LAK on r²SCAN geometries run on 3C polytype of SiC (F-43m) with sulfur substituting for 3.12% of the carbon at a dopant density of 1.5×10²¹ cm⁻³, periodic array of neutral dopants, at the undoped r2SCAN lattice, no spin-orbit coupling (remark: not checked against measurements) finished: band-unfolding weight on the Fermi surface = 62 %, projection of the band onto S atoms at the Fermi surface = 4.3 %, projected weight of the undoped band on the atom to be replaced, at the Fermi surface = 0.9 %
r2SCAN run on cadmium-doped InAlP2 (P-4m2) containing 3.4×10²⁰ cm⁻³ of substitutional Cd_In (3.12% of that sublattice), ordered alloy, periodic array of neutral dopants, at the undoped r2SCAN lattice, no spin-orbit coupling (remark: not checked against measurements) finished: band-unfolding weight on the Fermi surface = 69 %, projection of the band onto Cd atoms at the Fermi surface = 5.0 %, projected weight of the undoped band on the atom to be replaced, at the Fermi surface = 0.5 %